formula  symmetry  case  experimental value  theory  enthalpy of formation [eV/atom]
Li$_{6}$MgSiAs$_{4}$  I-42m  -  -  DFT (r2SCAN)  -0.72
Y3NbO7  I213  -  -  DFT (r2SCAN)  -3.54
BaMg3CrO4(PO4)2  P-3  -  -  r2SCAN+rVV10  -2.76
Nb$_{2}$ReAu  P4/nmm  -  -  DFT (r2SCAN)  -0.19
Sb(TeO$_{3}$)Cl  Pnma  -  -  r2SCAN+D4  -1.25
ScHfCuAl3  R3m, #160  -  -  DFT (r2SCAN)  -0.49
Tm$_{2}$Ni$_{12}$As$_{7}$  P-6  -  -  DFT (r2SCAN)  -0.55
Sb$_{3}$AsI$_{12}$Br$_{8}$Cl$_{24}$  P1  -  -  rev-vdW-DF2  -0.43
double perovskite Ba2YBiO6  Fm-3m  -  -  hybrid DFT (HSE06)  -2.46
Ti$_{4}$NbSbO$_{13}$  P2/m  -  -  r2SCAN+U  -2.88
PaCo$_{2}$Al  Fm-3m  -  -  DFT (r2SCAN)  -0.29
ordered NaMg$_{2}$Ga$_{0.5}$Al$_{0.5}$Te$_{4}$  P1  -  -  r2SCAN+rVV10  -0.86
BaAlGeN3  Pmn21  -  -  hybrid DFT (HSE06)  -0.83
LiTiO$_{2}$  I4$_{1}$/amd  -  -  DFT (r2SCAN)  -2.87
K$_{6}$Ir$_{2}$O$_{9}$  Cm  -  -  DFT (r2SCAN)  -1.33
NaLa3CdO6  R-3c  -  -  DFT (r2SCAN)  -2.91
Li$_{4}$CdGe$_{2}$TeSe$_{6}$  C2  -  -  DFT (r2SCAN)  -0.86
Ag$_{2}$CdSiSe$_{3}$S  Cm  -  -  r2SCAN+rVV10  -0.44
w-boron nitride  -  -  formation enthalpy = -262 kJ/mol (w-BN (wurtzitic), 298 K, derived from measured w-BN to h-BN transformation enthalpy, differential scanning calorimetry)  r2SCAN+rVV10  -1.37
CrTa$_{12}$O$_{33}$  C2  -  -  DFT (r2SCAN)  -2.99
Dy2Ru2GaSi3  Pm  -  -  DFT (r2SCAN)  -0.88
KSc$_{4}$S$_{6}$  P2/m  no spin  -  DFT (r2SCAN)  -2.12
Cs$_{3}$V$_{13}$O$_{28}$F$_{12}$  I-43m  -  -  DFT (r2SCAN)  -2.66
Li4TaN3  Ibca  -  -  DFT (r2SCAN)  -1.05